We ran r²SCAN on PaK2RbF8 (space group I-4m2, tetragonal) and found that its mean Rb Bader volume is 24.1 Å³, its mean K Bader volume is 19.4 Å³, its mean Pa Bader volume is 14.9 Å³ and its mean F Bader volume is 15.8 Å³.
When V5Sr3O12 (space group I4_1/acd, tetragonal) is calculated with r2SCAN+U, the electron band mass is 21.00 m_e.
When Cr2Ag2GeS6 (space group C2/m, monoclinic) is calculated with r²SCAN, the m*_h,b is 0.61 m_e, the hole effective mass at 8° from the a axis is 2.8 m_e and the effective mass of holes at 8° to the ab-plane normal is 5.3 m_e.
We ran r²SCAN on Sc4RhIr3 (space group I4/mmm) and found that its heat of formation is -1.1 eV/atom.
When C13H8Br2ClN3O2 (space group P-1, triclinic) is calculated with r2SCAN+rVV10, the computed bandgap is 2.2 eV.
When VSnSe4 (space group C2/m, monoclinic) is calculated with r2SCAN+rVV10, the mean Sn Bader volume is 16.6 Å³, the mean V Bader volume is 10.3 Å³ and the mean Se Bader volume is 28.1 Å³.
When Sc3Ir2Ga (space group P4/mmm) is calculated with r²SCAN, the ρλ along the worst axis is 21.7 ×10⁻¹⁶ Ω m².
We ran r²SCAN on Pd9PtSb2 (space group P4/mmm) and found that its electronic density of states at the Fermi level N(E_F) is 0.59 per eV per atom.
When KTP-type KCrPO4F is calculated with r2SCAN+U, the effective density of states for holes at T = 300 K is 6e+20 cm⁻³, the VB1–VB2 splitting in the spin channel of the VBM is 0.00 eV and the magnitude of the VBM offset between spin channels is 0.93 eV.
When Ti2PtN (space group Cmcm) is calculated with r²SCAN, the volume per atom is 13 Å³ per atom.
We ran r²SCAN on PdTeSe (space group Pmn2_1, orthorhombic) and found that its elastic constant C11 is 111 GPa, its elastic constant C12 is 63.3 GPa, its elastic constant C13 is 68.6 GPa, its elastic constant C22 is 118 GPa, its elastic constant C23 is 74.4 GPa and its elastic constant C33 is 73.5 GPa.
When C14H26MnO20S2 (space group P-1) is calculated with r2SCAN+U+rVV10, the VB1–VB2 splitting in the spin channel of the VBM is 0.11 eV and the magnitude of the VBM offset between spin channels is 0.32 eV.
When GaMo2Nb6 (space group P-3m1, trigonal) is calculated with r²SCAN (remark: metallic, and in good metals electrons carry most of the heat), the ratio of bulk to shear moduli (K/G) is 3.09, the longitudinal sound velocity v_L is 5.60 km s⁻¹, the transverse acoustic velocity is 2.66 km s⁻¹, the average acoustic velocity is 3.00 km s⁻¹, the Debye temperature T_D is 346 K and the minimum lattice thermal conductivity κ_min is 0.92 W/mK.
We ran r2SCAN+U on NiAg3F6 (space group P2_1/c, monoclinic) and found that its electron effective mass for density of states calculations is 4.3 m_e, its N_c at 300 K is 2.2e+20 cm⁻³, its gap to the next-higher conduction band in the same spin channel is 0.00 eV, its separation between the spin-up and spin-down conduction band minima is 1.83 eV, its hole mass is 20 m_e and its valence band DOS mass is 23 m_e.
We ran r²SCAN on Zn2Pd8Mg (space group C2/m, monoclinic) and found that its R(450 nm) is 56 %, its R(550 nm) is 61 %, its R(633 nm) is 63 % and its R(650 nm) is 64 %.
When Zn3Ta3C (space group Fd-3m, cubic) is calculated with r²SCAN, the real part of the dielectric function at 633 nm is 5.1 and the imaginary dielectric function ε_2(633 nm) is 19.